Calculated properties

Ag2 Ca3 Sn3 in #63 by DFT-r2SCAN → worst-axis ρ_0λ 36.3 ×10⁻¹⁶ Ω m²
Sr2RhAgC in P4/mmm by DFT-r2SCAN → average volume per atom 23.4 Å^3/atom
BaSrPH in Amm2 by r2SCAN+rVV10 shifted to the HSE06 gap → n(0) 2.54, high-frequency dielectric constant 6.46, n(589 nm) 3.01, optical anisotropy Δn in the long-wavelength limit 0.072, refractive-index anisotropy at 589 nm 0.116, direct absorption edge (α = 1 μm⁻¹) 1.92 eV
B2 Cu1 Ni5 in #71 by DFT-r2SCAN → shortest Ni–B bond length 2.01 Å, shortest Ni–Cu bond length 2.51 Å
TlYHgF6 in P312 by DFT-r2SCAN → effective mass of conduction electrons within the a–b plane 1.1 mₑ, electron effective mass along the c axis 1.7 mₑ
Lu1 Rh1 Sn1 in #189 by DFT-r2SCAN → avg. Bader vol. (Lu) 14.6 Å³, avg. Bader vol. (Rh) 23.0 Å³, avg. Bader vol. (Sn) 22.5 Å³
C3 Sb3 Ti2 Zr4 in #15 by DFT-r2SCAN → per-atom electron population of the occupied Zr(4d) states 3.0, per-atom electron population of the occupied Ti(3d) states 2.8, titanium 3d band centre (filled states only, Fermi level at zero) -2.40 eV, per-atom electron population of the occupied C(2p) states 3.3, carbon 2p band centre (filled states only, Fermi level at zero) -3.41 eV, per-atom electron population of the occupied Sb(5s) states 1.6
SrCrAsO6 in P312 by r2SCAN+SOC → spin magnetization 0.10 T
Co3 Ni4 Rh2 in #12 by DFT-r2SCAN → Co–Co nearest-neighbor distance 2.44 Å, shortest Co–Ni bond length 2.48 Å, Ni–Ni nearest-neighbor distance 2.50 Å, shortest Co–Rh bond length 2.51 Å
Ba1 Ge2 Ni3 in #194 by DFT-r2SCAN → electric field gradient V_zz at Ba -13.7 ×10²¹ V/m², asymmetry parameter of the electric field gradient at Ba 0.00, absolute value of the nuclear quadrupole coupling constant of barium 78.4 MHz, highest nuclear quadrupole resonance frequency of barium 39.2 MHz
Am1 Br6 Cs2 in #164 by r2SCAN+rVV10 shifted to the HSE06 gap → n(E ⊥ c) at 589 nm 1.62, refractive index along the c axis at 589 nm 1.96
S1 Sc4 Se2 in #65 by DFT-r2SCAN → unscreened Drude plasma frequency ħω_p 2.66 eV, smallest principal Drude plasma energy ħω_p 2.10 eV, lowest plasmon frequency 12.24 eV, −ε′/ε″ (633 nm) 0.49, α_s (opaque sample) 43 %, daylight transmittance of a 10 nm film 42 %
C9H16O5Si2 in #15 by r2SCAN+rVV10 → avg. Bader vol. (H) 6.4 Å³, avg. Bader vol. (Si) 3.2 Å³, avg. Bader vol. (C) 9.1 Å³, avg. Bader vol. (O) 16.0 Å³
F4 H1 K1 O1 Te1 in #4 by DFT-r2SCAN → per-atom electron population of the occupied K(3p) states 6.0, band center ε_3p − E_VBM of occupied K states -10.31 eV, per-atom electron population of the occupied H(1s) states 0.3, band center ε_1s − E_VBM of occupied H states -5.83 eV, per-atom electron population of the occupied Te(5s) states 1.5, band center ε_5s − E_VBM of occupied Te states -7.36 eV
Cl6 In1 Sn1 Y1 in #149 by r2SCAN+rVV10 → per-atom electron population of the occupied Sn(5p) states 1.3, per-atom electron population of the occupied Cl(3p) states 5.4, band center ε_3p − E_VBM of occupied Cl states -2.97 eV
BiF5 in I4/m by GW (G0W0@r2SCAN) → computed E_g 5.68 eV
Pr2Zn6Ge3 in P-62m by DFT-r2SCAN → imaginary part of the interband dielectric function at 3 eV 22, imaginary part of the interband dielectric function at 5 eV 8.1
La3 P2 Rh7 in #65 by DFT-r2SCAN → electric field gradient V_zz at P -0.90 ×10²¹ V/m², asymmetry parameter of the electric field gradient at P 0.41
Ca2 Ge4 Pd3 Pt1 in #115 by DFT-r2SCAN → N(E_F) including spin-orbit coupling 0.45 per eV per atom
Ag2 S1 in #19 by DFT-r2SCAN → avg. Bader vol. (Ag) 17.4 Å³, avg. Bader vol. (S) 20.0 Å³
Co2 Mo1 Pt1 in #119 by DFT-r2SCAN → wavelength of the dip in reflectivity 630 nm, reflectance at the dip 59 %
Cr1 K3 O8 in #121 by DFT-HSE06 → computed min. direct gap 3.94 eV
O9 V4 in #12 by r2SCAN+U → electron band mass 5.80 mₑ
Ti10BSb6 in P-31m by DFT-r2SCAN → imaginary part of the interband dielectric function at 3 eV 14, imaginary part of the interband dielectric function at 5 eV 11
AgAu4Bi in F-43m by DFT-r2SCAN → imaginary part of the interband dielectric function at 0.5 eV 113, imaginary part of the interband dielectric function at 0.75 eV 96, imaginary part of the interband dielectric function at 1 eV 49, imaginary part of the interband dielectric function at 1.25 eV 21, imaginary part of the interband dielectric function at 1.5 eV 12, imaginary part of the interband dielectric function at 2 eV 18
Hf3 Pd3 Sb4 in #220 by DFT-HSE06 → computed E_g 0.97 eV
Al1 Mn1 Nb1 Ru1 in #216 by DFT-r2SCAN → log-log slope of magnetic moment versus volume 1.20, modulus of hydrostatic compression 162 GPa
RaClF in P4/nmm by r2SCAN+rVV10 → per-atom electron population of the occupied Cl(3p) states 5.8, band center ε_3p − E_VBM of occupied Cl states -0.60 eV, per-atom electron population of the occupied F(2p) states 5.8, band center ε_2p − E_VBM of occupied F states -1.97 eV
K1 Sc5 Se8 in #12 by r2SCAN+rVV10 → mean net atomic charge of K from Bader analysis 0.87 e, mean net atomic charge of Sc from Bader analysis 1.79 e, mean net atomic charge of Se from Bader analysis -1.23 e
B2 ScAl by DFT-r2SCAN → formation energy from the elements -0.47 eV per atom
Rb3YNp2Te6 in C2/m by r2SCAN+rVV10 shifted to the HSE06 gap → principal refractive index at 589 nm (axis nearly normal to the ab plane) 2.60, refractive index n at 30° from [100] (λ = 589 nm) 2.92, RI at 589 nm (vibration direction 30° from b) 3.57
Mn3 Pd2 Te8 in #12 by r2SCAN+rVV10 → formation energy from the elements -0.34 eV per atom